Computed values

According to DFT-r2SCAN, interstitial hydrogen in amorphous indium gallium zinc oxide (In:Ga:Zn = 2:1:2) (-1 charge state, OH with O bonded to In×2 (2.22/2.25 Å) and Zn (2.26 Å), d(H···O) = 1.68 Å to the next O) (remark: a learned potential made the glass; this method's wavenumbers just missed their lab check) has a harmonic O–H bond-stretching wavenumber of 3104 cm-1, an O-H bond length of 0.995 Å and a Bader charge of H of 0.60 e.
According to ωB97X-D3(BJ), gaseous La(NH2) (name: amidolanthanum) has a Hirshfeld charge q(La) of 0.26 e and a net Hirshfeld charge on the amido (NH2) group of -0.26 e.
According to LC-ωPBE-D3(BJ)/SMD//B3LYP-D4, the aqueous cleavage of the Si-O bond of Si(OSiH3)(OH)2-OSiH3 (a cluster model of SiO2) by HF (6 further explicit waters, etchant at 1 mol/L, associative path) (remark: this method missed its lab check) has a Gibbs free energy of the reactant complex relative to the separated reactants at 25 °C of 24.7 kJ mol⁻¹, a ΔG‡(TS1) vs. separated reactants (Si–F formation, 25 °C) of 65.1 kJ mol⁻¹, a relative Gibbs energy of intermediate 1 (adduct, 25 °C, separated reactants = 0) of 48.3 kJ mol⁻¹, a Gibbs free energy of TS2 (2 H transfers) relative to the separated reactants at 25 °C of 47.7 kJ mol⁻¹, a Gibbs energy ΔG of the 2nd intermediate (addition complex) relative to the infinitely separated reactants at 25 °C of 46.1 kJ mol⁻¹ and a Gibbs free energy of the product complex relative to the separated reactants at 25 °C of 23.1 kJ mol⁻¹.
According to HSE06 ΔSCF, a Si atom (bonded to 3 C at 1.84 to 1.85 Å; 2.0 Å from the defect's centre; 2.1 Å into the 4H-SiC from the interface) at a C vacancy (charge +2; 3.8 Å into the 4H-SiC from the interface) in a stack of heterostructure of SiO2 on 4H-SiC with (11-20) substrate orientation (remark: atoms' shifts narrowly missed their lab check; one small model of the interface; the frozen core made Si's shifts 12% too large in test molecules) has a Si 2p core-level shift relative to the mean binding energy inside defect-free 4H-SiC of 1.28 eV.
According to r2SCAN+rVV10, a Ga dangling bond (backed by three N) near the interface of SiO2 on the polar faces of GaN (0.7 Å into the GaN from interface 1, the Ga face, (0001), of GaN against SiO2, total charge 0, reaction: Ga-H + H′2 → Ga-H′ + HH′) (remark: one path at one site in one model; an end point may not be fully relaxed; more than one step, with one saddle converged; not checked against measurements) has an ETS − EIS of 0.68 eV.
According to HSE06-D3//r2SCAN+rVV10, SiH4 adsorbed on bare amorphous InGaZnO4 (coverage 0.86 per nm², intact) (remark: not checked against measurements; one small patch, and a learned potential made the glass; at best metastable, as a reacted form is lower in r2SCAN+rVV10) has an adsorption energy, negative when adsorption is favourable of -0.64 eV.
At the DFT-r2SCAN level, a H interstitial neighboring F at the O position in ferroelectric orthorhombic hafnium dioxide (charge 0, at a 3-fold site of O, C1 symmetry, local vibrational mode: the 2nd highest of 3) shows a mode frequency (harmonic) of 1250 cm-1 and a harmonic vibrational frequency of the deuterated defect (H → D) of 911 cm-1.
At the ωB97M-V//ωB97X-D3(BJ) level, the gas-phase dissociation ZrF3(NMe2)⁻ → ZrF2(NMe2)⁻ + F (remark: not checked against measurements) shows a fragmentation energy at 0 K of 6.33 eV.
At the r2SCAN+rVV10 level, the 180° DW on (10-10) in wurtzite-type Al0.954La0.046N (IDB* zigzag inversion boundary, a single random decoration of 216 lattice sites) (remark: not checked against measurements) shows a domain wall energy of 224 mJ/m² and an average barrier to domain-wall displacement by one step with the wall constrained to stay planar of 524 mJ/m².
At the DFT-r2SCAN level, the 180° (100) domain wall of tetragonal PbTiO3 (with a and b clamped to SrTiO3) (remark: the same calculation in r2SCAN+rVV10 missed its lab check) shows a δDW (2ξ of tanh profile) of 2.4 Å.
At the HSE06-D3(BJ)//r2SCAN+rVV10 with a ωB97M-V cluster correction level, the etch step (*N)2(*NH)SiBr + HF(g) → (*N)2(*NH)SiF + HBr(g) (HF replacing Br) on β-Si3N4(0001) with NH2 and NH coverages of 6.0 and 6.0 nm⁻² (simulation box with 1.50 nm² in-plane area) (remark: not checked against measurements) shows a binding energy of the reactant to the surface (negative if bound) of -0.69 eV, a reaction energy ΔEr (free reactants → free products) of -0.49 eV, a ΔE (separated reactants → adsorbed products) of -0.86 eV and an energy required to desorb the volatile reaction product of 0.37 eV.
According to rev-vdW-DF2//r2SCAN+rVV10, the removal of one surface atom as MoF4(g) on F/Mo(110) with 14.3 F atoms nm⁻² adsorbed on the originally clean surface (periodic surface cell, 0.84 nm² in area) (remark: not checked against measurements; an upper bound) has an energy of removal at the most favourable site found, using surface ligands where any are needed of 5.82 eV.